DFT results

DFT (PBEsol) predicts that NiAl$_{12}$ (Im-3, no. 204) has a B$_{0}$ of 89 GPa.